Computed values

When the (101) surface of tetragonal Ba₅Mg₄Ga in P4/mmm, tetragonal (8.1 Å thick layer) is calculated with r2SCAN meta-GGA, the average nearest-neighbor distance ⟨dNN⟩ is 3.391 angstrom, the z_max − z_min of the slab's atomic positions is 7.723 angstrom and the minimum nearest-neighbour distance is 2.670 angstrom.

When the (010) surface of orthorhombic Ta₃O₇F in Cmmm, orthorhombic (5.3 Å thick layer) is calculated with HSE06 hybrid DFT, the average nearest-neighbor distance ⟨dNN⟩ is 1.916 angstrom, the z_max − z_min of the slab's atomic positions is 5.157 angstrom and the minimum nearest-neighbour distance is 1.874 angstrom.

We ran r2SCAN meta-GGA on the (110) surface of tetragonal HfTiTaPd in P4mm, tetragonal (6.8 Å thick layer) and found that its average nearest-neighbor distance ⟨dNN⟩ is 2.708 angstrom, its z_max − z_min of the slab's atomic positions is 4.813 angstrom and its minimum nearest-neighbour distance is 2.593 angstrom.

We ran r2SCAN meta-GGA on the (010) surface of monoclinic CsMgInAs₂ in C2/m, monoclinic (6.6 Å thick layer) and found that its average nearest-neighbor distance ⟨dNN⟩ is 2.796 angstrom, its z_max − z_min of the slab's atomic positions is 5.042 angstrom and its minimum nearest-neighbour distance is 2.517 angstrom.

We ran r2SCAN meta-GGA on the (010) surface of monoclinic LaY₅As₆ in C2/m, monoclinic (12.3 Å thick layer) and found that its average nearest-neighbor distance ⟨dNN⟩ is 2.854 angstrom, its z_max − z_min of the slab's atomic positions is 10.58 angstrom and its minimum nearest-neighbour distance is 2.790 angstrom.

We ran HSE06 hybrid DFT on the (010) surface of orthorhombic SrSiO₃ (strontium metasilicate) in Pna2₁, orthorhombic (22.5 Å thick layer) and found that its average nearest-neighbor distance ⟨dNN⟩ is 1.767 angstrom, its z_max − z_min of the slab's atomic positions is 20.65 angstrom and its minimum nearest-neighbour distance is 1.577 angstrom.

When a (11-20) film of Ni2Ga2Al (about 8 Å thick (on the ordered crystal's own axes), with In for the outermost Al) is calculated with DFT (PBEsol), the average nearest-neighbor distance ⟨dNN⟩ is 2.397 angstrom, the thickness excluding van der Waals radii is 6.903 angstrom and the separation between a replacement atom and the closest atom in the rest of the thin film is 2.530 angstrom.

We ran r2SCAN meta-GGA on the (010) surface of orthorhombic Au₃In₄Sb₂ in Immm, orthorhombic (7.0 Å thick layer) and found that its average nearest-neighbor distance ⟨dNN⟩ is 2.832 angstrom and its minimum nearest-neighbour distance is 2.759 angstrom.